Computed values

- Sr$_{2}$Fe$_{2}$O$_{5}$ in Cmmm, No. 65: r2SCAN linear response magnon bandwidth from linear-response theory 136 meV, Curie-Weiss temperature from linear response -1139 K, magnon velocity from linear response 50.7 km/s